Calculated properties

Q: What does DFT (r2SCAN) give for cubic ZnPb (space group No. 221) (remark: doubtful: it includes the strain energy of another functional's geometry)?
A: The formation energy per atom is 0.24 eV per atom.

Q: What does DFT (PBE) give for pilsenite (Bi₄Te₃)?
A: The formation energy per atom is -0.17 eV per atom.

Q: What does PET-OMAD-S (machine-learned potential) give for trigonal WMoSi₂(101̄0) (space group No. 164) (film 5.4 angstroms in thickness)?
A: The surface energy γ is 2.21 J m⁻².

Task: estimate the DFT (PBE) result for rhombohedral GaP (space group No. 166).
Answer: calculated largest spacing between adjacent energy levels near the Fermi level 0.791 eV and calculated electronic gap between occupied and empty levels 0.791 eV
In experiments on GaP (phase not stated), the band gap is 2.26 eV (near room temperature).

Task: estimate the DFT (PBE) result for neutral gold on the copper site in cubic YAuCu₄ (space group No. 216) (supercell size: 24 atoms).
Answer: mean outward relaxation of the nearest neighbours around the defect 0.067 Å and largest displacement magnitude among host-lattice atoms 0.087 Å

Q: What does SevenNet-0 (machine-learned potential) give for orthorhombic TiSiO₄(100) (space group No. 65) (film 6.2 angstroms in thickness)?
A: The surface energy γ is 0.38 J m⁻².

Q: What does PBE+D3(BJ) give for NbMo3S3Se5 (space group Pm)?
A: The mean atomic volume is 19.1 Å3/atom.

Task: estimate the DFT (PBEsol) result for orthorhombic ZrTiSi₂(100) (space group No. 31) (film 7.4 angstroms in thickness).
Answer: mean nearest-neighbour (NN) spacing 2.490 Å, separation of the film's two opposite outermost atomic planes 5.713 Å and shortest interatomic contact 2.377 Å

Q: What does DFT-LDA give for wurtzite MgTe(101̄0) (film 4.0 angstroms in thickness) (remark: doubtful: it includes the strain energy of another functional's geometry)?
A: The surface energy γ is 0.34 J m⁻².

Task: estimate the HSE06+D3(BJ) result for trigonal Al₅InN₆ (space group No. 157) (remark: doubtful: it includes the strain energy of another functional's geometry).
Answer: alloy formation enthalpy from the P63mc parent compounds AlN and InN 19.06 meV per atom

Task: estimate the DFT (PBE) result for orthorhombic VSn₂(010) (space group No. 70) (film 4.7 angstroms in thickness).
Answer: work function φ 4.07 eV

Task: estimate the DFT (PBEsol) result for Al3GaH12 (space group R-3m).
Answer: me* 0.43 m₀